DFT results

Formula; Method; Remark; Static dielectric constant
a-Ta2O5-Nb2O5-Bi2O3-GeO2 (19.8 mol% GeO2, 15.3 mol% Nb2O5 and 9.9 mol% Bi2O3, balance Ta2O5); DFT (r2SCAN); a learned potential made the glass; 18.710
amorphous Si73Ca19Y8 oxide; DFT (r2SCAN); a learned potential made the glass; 6.499
a-As33Ge36Se31; DFT (r2SCAN); a learned potential made the glass; 18.026
a-Si0.5Ca0.27B0.14Y0.09OxNy (N/(N+O) = 0.39); DFT (r2SCAN); a learned potential made the glass; 9.547
a-Zn0.61Ga0.23In0.16O1.195; DFT (r2SCAN); a learned potential made the glass; 13.351
a-As33S24Se43; DFT (r2SCAN); a learned potential made the glass; 9.676
a-Hf0.62La0.22Si0.16OxNy (N/(N+O) = 0.19); DFT (r2SCAN); a learned potential made the glass; 20.260
a-Hf0.82W0.18O2.18; DFT (r2SCAN); a learned potential made the glass; 16.166
a-Ge21Sb28Si6Te45; DFT (r2SCAN); a learned potential made the glass; 30.323
a-Ge46Se37Si17; DFT (r2SCAN); a learned potential made the glass; 17.719
a-H16O9Si75 (2.196 g/cm3); DFT (r2SCAN); a learned potential made the glass; 11.986
amorphous Ge20Te30S25Se25; r²SCAN+rVV10; a learned potential made the glass; 13.3
amorphous ZnO/Nb2O5-doped TiO2 (11 mol% ZnO and 10.5 mol% Nb2O5); DFT (r2SCAN); a learned potential made the glass; 28.189
a-Al2O3-HfO2-SiO2-TiO2 (29.9 mol% Al2O3, 23.4 mol% SiO2 and 6.5 mol% TiO2, balance HfO2); DFT (r2SCAN); a learned potential made the glass; 10.029
amorphous Ge22S78; DFT (r2SCAN); a learned potential made the glass; 5.263
amorphous B2O3-doped SiO2 (14.3 mol% B2O3); DFT (r2SCAN); a learned potential made the glass; 3.634
a-Si0.79Ca0.15Al0.06OxNy (N/(N+O) = 0.23); DFT (r2SCAN); a learned potential made the glass; 6.619
a-Y0.84Hf0.09Ti0.07O1.58; DFT (r2SCAN); a learned potential made the glass; 19.836
a-ZrO2-BaO-Nb2O5 (17.3 mol% BaO and 8.1 mol% Nb2O5, balance ZrO2); DFT (r2SCAN); a learned potential made the glass; 22.072
a-HfO2-Nb2O5-ZrO2 (25 mol% Nb2O5 and 6.2 mol% ZrO2, balance HfO2); DFT (r2SCAN); a learned potential made the glass; 22.610
amorphous Ta84Ba16 oxide; DFT (r2SCAN); a learned potential made the glass; 18.153
a-Ta2O5-SiO2 (43.9 mol% Ta2O5, balance SiO2); DFT (r2SCAN); a learned potential made the glass; 10.201
amorphous As16Ge15Te69; DFT (r2SCAN); a learned potential made the glass; 25.319
a-TiO2-ZrO2-La2O3 (25.8 mol% ZrO2 and 3.1 mol% La2O3, balance TiO2); DFT (r2SCAN); a learned potential made the glass; 27.657
amorphous Zr83Si17 oxide; DFT (r2SCAN); a learned potential made the glass; 19.814
a-Ta0.88Zr0.12O2.44; DFT (r2SCAN); a learned potential made the glass; 19.370
a-Si0.76Al0.24OxNy (N/(N+O) = 0.72); DFT (r2SCAN); a learned potential made the glass; 8.414
a-Al2O3-SiO2-BaO-Y2O3 (42.6 mol% Al2O3, 8.8 mol% BaO and 4.4 mol% Y2O3, balance SiO2); DFT (r2SCAN); a learned potential made the glass; 7.753
a-Ge22S15Se63; DFT (r2SCAN); a learned potential made the glass; 7.064
a-B0.38Y0.34Si0.28OxNy (N/(N+O) = 0.42); DFT (r2SCAN); a learned potential made the glass; 11.219
a-As36Ge32Se32; DFT (r2SCAN); a learned potential made the glass; 16.433
a-HfO2-SiO2-BaO (19 mol% SiO2 and 16 mol% BaO, balance HfO2); DFT (r2SCAN); a learned potential made the glass; 13.831